formula; space group; case; functional; remark; result
amorphous TiO2 with 4.1 OH per nm²; -; "tetrakis(dimethylamido)hafnium adsorbed on a full inhibitor layer of aniline (bound by aniline + OH* → C6H6N* + H2O; 2.7 per nm²), less one molecule per cell,, 1.46 nm² cell"; HSE06-D3(BJ)//r2SCAN+rVV10; "not checked against measurements; one patch of a glass that a learned potential made"; molecular adsorption energy (negative if bound) -2.29 eV
gas-phase dissociation ScH(NHMe)2 → ScH(NHMe) + NHMe; -; -; CCSD(T)//ωB97X-D3(BJ); not checked against measurements; bond dissociation energy at 0 K 4.25 eV
the midpoint of the slip by 1/6[11-2] on (111) in a random fcc Au0.917In0.083 alloy; -; without segregation; PBEsol on r2SCAN geometries; not checked against measurements; generalized stacking fault energy 60.4 mJ/m²
gas-phase dissociative ionization e⁻ + RuCpH(CO) → RuH(CO)⁺ + Cp + 2 e⁻; -; -; ωB97M-V//ωB97X-D3(BJ); not checked against measurements; thermochemical threshold energy at 0 K 11.63 eV
a free-standing (010) film of 6 cation layers cut from polar orthorhombic (Pca21) ZrO2; -; polar axis c, with 1 HCl taken up on each face per 27 Å² cell; r2SCAN+rVV10; not checked against measurements; "spacing between cation layers 1 and 2 (counted from the surface, mean of both faces) 2.334 Å; spacing between cation layers 2 and 3 (counted from the surface, mean of both faces) 2.710 Å; spacing between cation layers 3 and 4 (counted from the surface, mean of both faces) 2.348 Å"
Ir(C2H4)Cl2/Ir(111) adsorption system; -; -; RPBE//rev-vdW-DF2; "the same calculation in rev-vdW-DF2 missed its lab check; some starts fell apart, so it may be short-lived"; formation energy (against Ir(s), CH4(g), HCl(g) and H2(g)) 1.96 eV
Si(OEt)4 adsorbed on Mo(110), with half a layer of O in threefold hollows (2×1); -; coverage 0.89 per nm², reacted: split into SiC6H15O3 (on Mo and O) and C2H5O (on Mo), 1 Si-O bond opened; vdW-DF2; "not checked against measurements; other products may be lower"; reactive adsorption energy from the gas (negative if exothermic) -2.00 eV
yttrium-doped monoclinic HfO2 (P21/c) with a dopant cation fraction of 12.5%, compensating oxygen vacancies at a site fraction of 3.12% and the dopants filling neighboring cation planes one by one along the polar phase's c direction; -; stress-free, Hf28Y4O62 cell; DFT (r2SCAN); not checked against measurements; mean optical permittivity 4.44
interstitial F in amorphous In-Ga-Zn oxide (In:Ga:Zn = 4:1:1); -; Fermi level at the conduction band minimum, against ½F2; hybrid DFT (HSE06); "a learned potential made the glass; not checked against measurements"; standard deviation over sites of the formation energy (charge -1) 0.24 eV
NH2/H-terminated AlN(10-10) (one NH2 on each surface Al, one H on each surface N); -; band of the less bonded N-H stretch of hydrogen-bonded NH2 bonded to Al (one mode per cell) at the reacting site after the step N-H* + SiMe3(NMe2) → N-SiMe3* + HNMe2, 0.9 nm² cell; r2SCAN+rVV10; "the product may have lower forms; rough for a hydrogen-bonded group"; anharmonic wavenumber (Morse estimate) 3434 cm-1
gaseous InMe(NCO)⁻; -; singlet, anion of: (isocyanato)(methyl)indium; ωB97X-D3(BJ); -; "zero-point energy 1.249 eV; lowest harmonic wavenumber 18 cm-1; highest harmonic wavenumber 3090 cm-1"
methylated amorphous SiO2 (a model of SiOCH), with 2.8 Si-CH3 and 1.4 OH per nm²; -; "reaction C3H9OSi* + H* → C3H10OSi at a full inhibitor layer of hexamethyldisilazane (bound by SiMe3(NHSiMe3) + H* → SiC3H9* + SiC3H11N; 0.7 per nm²), 1.45 nm² cell"; ωB97M-V//r2SCAN+rVV10; "r2SCAN+rVV10 missed its lab check on layers' densities and losses; from a constrained structure, not a true saddle; one patch of a glass that a learned potential made; the products lie above the transition state; the saddle may be that of another motion; the slab may have a lower form"; activation barrier 5.59 eV
TiCl3* → TiCl2* + Cl* step on the Al-terminated γ-TiAl(110) slab; -; -; r2SCAN+rVV10//rev-vdW-DF2; "the same calculation in rev-vdW-DF2 missed its lab check; the energy of spin polarization is rev-vdW-DF2's; the slab's lower magnetic state isn't used"; activation barrier from the adsorbed reactant 0.47 eV
gas-phase ion-pair formation e⁻ + nacnac → CH3NCCHC(CH3)NCH3⁺ + CH3⁻ + e⁻; -; parent molecule: the neutral radical of the N,N'-dimethyl-2,4-pentanediiminato ligand; ωB97M-V//ωB97X-D3(BJ); not checked against measurements; thermochemical threshold energy at 0 K 8.94 eV
amorphous Si3N4 with 4.3 NH2 and 4.3 NH per nm²; -; "reaction N-H* + Ru(cymene)(chd) → N-Ru(cymene)(chd·H)* (Ru(cymene)(chd) = (1,3-cyclohexadiene)(p-cymene)ruthenium) at a full inhibitor layer of acetylacetone (enol) (bound by Hacac + NH2* → C5H7O2* + NH3; 3.4 per nm²), 1.16 nm² cell, gas at 10 Pa"; transition-state theory on r2SCAN+rVV10; "not checked against measurements; from a constrained structure, not a true saddle; its edge-sharing tetrahedra may be unusually reactive; one patch of a glass that a learned potential made; the final products' energy is unknown; the slab has a lower form; with estimated vibrations"; "log10 of the net rate per site in s⁻¹, ignoring competing reactions (150 °C) -61.6; log10 of the net rate per site in s⁻¹, ignoring competing reactions (250 °C) -50.0; log10 of the net rate per site in s⁻¹, ignoring competing reactions (350 °C) -42.1"
a bilayer of H-MoSTe (S-Mo-Te from the bottom) on MoSe2 with its upper layer shifted 1/6 of the cell's long diagonal from AbA AcA stacking; -; sites lettered from the bottom, anions in capitals, strained to a common lattice, AbA BaB is at 1/3; r2SCAN+rVV10; not checked against measurements; "energy relative to AbA BaB stacking 46.41 meV per unit cell; interlayer spacing between the facing atomic planes 3.483 Å; electrostatic potential step (vacuum above minus below) 1451.5 mV"
isolated system of one neutral zirconium atom and one neutral iodine atom; -; lowest electronic state found, relative to the separate atoms; scalar-relativistic PBE0; not checked against measurements; "interaction energy (0.8 Å apart) 619.8 eV; interaction energy (0.9 Å apart) 393.8 eV; interaction energy (1 Å apart) 261.5 eV; interaction energy (1.1 Å apart) 177.9 eV; interaction energy (1.2 Å apart) 122.2 eV; interaction energy (1.3 Å apart) 84.43 eV"
isolated system of one neutral rhodium atom and one neutral xenon atom; -; lowest electronic state found, positive if the Xe end is positive; scalar-relativistic r2SCAN; -; "dipole moment (0.35 Å apart) -3.52 D; dipole moment (0.4 Å apart) -4.02 D; dipole moment (0.45 Å apart) -4.32 D; dipole moment (0.5 Å apart) -3.94 D; dipole moment (0.6 Å apart) 2.63 D; dipole moment (0.7 Å apart) 1.09 D"
bare, step-free CsCl-type RuSi(100) surface with Si as the terminating layer; -; primitive surface cell; PBEsol + Boltzmann transport; the same calculation in r2SCAN missed its lab check on pure metals; "diffuseness 1 - p of electron scattering (share of drift momentum lost, 0 if specular) 0.677; added resistivity times thickness per surface of a thick film 21.23 μΩ cm nm; diffuseness 1 - p of electron scattering (share of drift momentum lost, 0 if specular) (before relaxation) 0.816; added resistivity times thickness per surface of a thick film (if it were fully diffuse) 31.36 μΩ cm nm"
single scandium adatom on suspended monolayer GaS without defects; -; -; r2SCAN+rVV10; "not checked against measurements; the highest hop lies on one face, not in the crossing; a lower state that displaces an atom of the sheet isn't counted"; barrier to pass through the sheet from its deepest site 1.46 eV
palladium silicide; P-62m; silicon self-interstitial; r2SCAN + defect scattering theory; "not checked against measurements; the crystal distorts easily, so it may depend on the cell; a host atom left its site as it relaxed; may depend on the cell's size; may not be converged with the cell's size"; "residual resistivity in the dilute limit (averaged over directions) 37.8 μΩ cm per at.%; residual resistivity in the dilute limit (along a) 46.6 μΩ cm per at.%; residual resistivity in the dilute limit (along c) 20.4 μΩ cm per at.%"
4H-silicon carbide; -; molybdenum at the carbon position, 4H polytype, hexagonal (h) C site, charge +2, Mo relaxed off the site, like an interstitial beside a vacancy, no free-carrier scattering, 1e20 defects/cm³; HSE06 (partly with r2SCAN force constants) + T-matrix and Boltzmann transport; "the same calculation in r2SCAN missed its lab check on dopants that give free carriers; the defect's scattering is probably a little low; from a small supercell, whose images affect the defect strongly"; "mean phonon-defect scattering rate (2 THz) 1.8 ns⁻¹; mean phonon-defect scattering rate (3 THz) 93 ns⁻¹; mean phonon-defect scattering rate (4 THz) 59 ns⁻¹; mean phonon-defect scattering rate (6 THz) 230 ns⁻¹; mean phonon-defect scattering rate (8 THz) 230 ns⁻¹; mean phonon-defect scattering rate (12 THz) 200 ns⁻¹"
gas-phase reaction Al(CH3)ClI → AlI + CH3Cl; -; -; ωB97M-V//PBE0-D3(BJ); not checked against measurements; reaction enthalpy at 298 K 284.2 kJ/mol
reaction 2 Ni(tmeda)Cl2(g) + SiHCl3(g) + 3 H2(g) → Ni2Si(s) + 2 tmeda(g) + 7 HCl(g); -; tmeda: tetramethylethylenediamine; RPBE//rev-vdW-DF2; this method missed its lab check, putting depositions too far uphill; "electronic reaction energy 1.23 eV; reaction free energy with each gas at 1 bar (200 °C) -1.44 eV; reaction free energy with each gas at 1 bar (300 °C) -1.95 eV; reaction free energy with each gas at 1 bar (400 °C) -2.46 eV"